According to r2SCAN, Pt4 Sc1 Zn3 [I4/mmm] has an electric field gradient (EFG) V$_{zz}$ at scandium nuclei of -2.41 ×10²¹ V/m², an electric field gradient asymmetry η at the scandium nucleus of 0.00, an absolute value of eQV_zz/h at the scandium nucleus of 12.8 MHz and a maximum scandium nuclear quadrupole resonance (NQR) frequency of 2.74 MHz.

According to r2SCAN, La2MnIr4Ge3 [P-4m2] has an Ir 5d electron count per atom (filled states) of 8.1, a band center ε_5d − E$_{F}$ of occupied Ir states of -2.97 eV, a Ge 4s electron count per atom (filled states) of 1.4, a band center ε_4s − E$_{F}$ of occupied Ge states of -9.48 eV, a Ge 4p electron count per atom (filled states) of 2.8 and a band center ε_4p − E$_{F}$ of occupied Ge states of -3.99 eV.

According to r2SCAN, Fe1 Ga12 Sc4 [Im$\bar{3}$m] has a Ga 4p electron count per atom (filled states) of 2.2 and a band center ε_4p − E$_{F}$ of occupied Ga states of -3.83 eV.

At the r2SCAN level, La2Co2P2N [C2/m] shows a volume of 17 Å³/atom.

According to r2SCAN, Mg1 Nb1 O6 V1 [P4$_{2}$nm] has a Nb 4d electron count per atom (filled states) of 2.5, a Nb 4d-band center vs. VBM (occupied states) of -4.20 eV, a V 3d electron count per atom (filled states) of 2.8, a V 3d-band center vs. VBM (occupied states) of -4.18 eV, an O 2p electron count per atom (filled states) of 4.9 and an O 2p-band center vs. VBM (occupied states) of -2.86 eV.

At the r2SCAN level, La2AgIn2 [C2/m] (remark: metallic, and in good metals electrons carry most of the heat) shows a Pugh's ratio B/G of 2.28, a longitudinal speed of sound of 3.49 km/s, a shear-wave speed c$_{s}$ of 1.84 km/s, an average sound velocity of 2.05 km/s, a Debye temperature (Θ$_{D}$) of 199 K and a lower limit of lattice thermal conductivity of 0.42 W/mK.

At the r2SCAN level, Hf3 Ru4 Y1 [R$\bar{3}$m] shows a spectral reflectance R(λ) at 450 nm of 42 %, a spectral reflectance R(λ) at 550 nm of 47 %, a spectral reflectance R(λ) at 633 nm of 53 % and a spectral reflectance R(λ) at 650 nm of 54 %.

At the r2SCAN level, Ga6 Ir5 Rh1 [Cmmm] shows an imaginary part of the interband dielectric function at 3 eV of 13 and an imaginary part of the interband dielectric function at 5 eV of 6.2.

At the r2SCAN level, Co1 Ga1 La1 Zn2 [P4/mmm] shows an ε$_{1}$ at 633 nm of 6.5 and an imaginary dielectric function ε$_{2}$(633 nm) of 21.

According to r2SCAN, Ba3 Ca1 O6 Sn2 [P$\bar{3}$m1] has an electric field gradient (EFG) V$_{zz}$ at oxygen nuclei of 4.41 ×10²¹ V/m², an electric field gradient asymmetry η at the oxygen nucleus of 0.49, an absolute value of eQV_zz/h at the oxygen nucleus of 2.73 MHz and a maximum oxygen nuclear quadrupole resonance (NQR) frequency of 0.785 MHz.

According to r2SCAN+rVV10, Cl8 Cs2 Zr1 [C2/m] has a formation energy per atom of -2.0 eV per atom.

According to r2SCAN+rVV10 shifted to the HSE06 gap, Ba1 Li1 Pu1 Te3 [Cmcm] has a refractive index n (λ → ∞) of 2.51, an optical dielectric constant of 6.29, a n at 589 nm of 2.73, a zero-frequency electronic birefringence Δn(0) of 0.133, a double refraction for 589 nm light of 0.219 and an E$_{onset}$ (direct absorption, α = 1/μm) of 2.27 eV.